Calculated properties

[PBEsol on HSE06 geometries] wurtzite GaN [P63mc], Fe on Ga's site next to interstitial Be, charge +2, spin 5/2, about Cs symmetry, nucleus: Fe with 4 N at 1.95 to 2.10 Å, part of the defect and with the most spin (remark: transition-metal guests' couplings missed their lab check; the orbital term is left out, and may be large): ⁵⁷Fe Fermi contact coupling = -10.5 MHz, anisotropic ⁵⁷Fe hyperfine coupling constant b (A∥ = a + 2b) = -0.15 MHz
[HSE06 hybrid DFT] alpha-quartz SiO2 [P3221], Zr on Si's site next to Zr on Si's site, charge -1, spin 1/2, about C1 symmetry, nucleus: Zr with 4 O at 1.93 to 1.97 Å, part of the defect, 3.06 Å from the atom with the most spin (remark: not checked against measurements; a lower, rearranged state exists): ⁹¹Zr quadrupole coupling constant CQ = 38.6 MHz, quadrupolar asymmetry parameter ηQ = 0.46
[r2SCAN meta-GGA] F_O defect in amorphous InGaZnO4 with a low mass density of 5.24 g cm⁻³, average over sites (remark: a learned potential made the glass; not checked against measurements; a lower hop is often missed; one hop doesn't show how mobile it is): minimum hopping barrier Eb of F in charge state +1 = 1.24 eV
[ωB97X-D3(BJ)] saddle point for the gas-phase WOCl4 + PH3 → WO(PH2)Cl3 + HCl protonolysis reaction, on the singlet surface: length of the breaking W–Cl bond = 2.78 angstrom, Mayer bond index of the breaking W···Cl bond = 0.44, length of the breaking H–P bond = 1.69 angstrom, Mayer bond index of the breaking H···P bond = 0.46, length of the developing tungsten–phosphorus bond = 2.53 angstrom, Mayer bond index for the forming W-P bond = 0.82
[HSE06 hybrid DFT] zinc-blende gallium phosphide, Ga vacancy, M_tot = 3 μ_B at q = 0, M_tot = 2 μ_B at q = -1 (remark: the spin is unsure): configuration-coordinate difference ΔQ between the q = 0 and q = -1 equilibrium geometries = 2.98 amu^½ Å, largest atomic displacement between the 0 and -1 charge states = 0.23 angstrom
[r2SCAN+rVV10] a single Ni adatom on bare anatase TiO2(101) (remark: this method missed its lab check on metal adatoms; the adatom is metastable, as it's lower once it enters or rearranges the surface; it lies within the top layers, so is no ordinary adatom): adsorption energy relative to the free atom (negative = bound) = -3.162 eV
[DLPNO-CCSD(T)/CBS//B3LYP-D4 plus ωB97M-V/SMD solvation with no outer waters and a literature proton hydration energy] the aqueous equilibrium [Sn(H3SiO4)(OH)3(H2O)2] ⇌ [Sn(H3SiO4)(OH)4(H2O)]⁻ + H⁺, ligand, in any protonation state: silicate (remark: the same calculation in ωB97M-V/SMD missed its lab check; the method's mean absolute error on like measurements is 4.4 log units): ionisation constant pKa at 25 °C = 4.3
[r2SCAN-D4//ωB97X-D3(BJ)] reactant-side complex (gas-phase protolysis, ScBr2F + HF → ScBrF2 + HBr), singlet spin state (remark: not checked against measurements): 298 K enthalpy referenced to the isolated reactants = -82.7 kJ/mol